| compound | space group | method | remark | ratio of bulk to shear moduli (K/G) | speed of sound (longitudinal) [km s⁻¹] | transverse elastic wave velocity v$_t$ [km s⁻¹] | average speed of sound [km s⁻¹] | Debye temperature T$_D$ [K] | minimum lattice contribution to the thermal conductivity [W m-1 K-1] |
|---|---|---|---|---|---|---|---|---|---|
| CaScSb | P4/nmm | r²SCAN+rVV10 | metallic, and in good metals electrons carry most of the heat | 1.49 | 4.89 | 2.91 | 3.22 | 320 | 0.66 |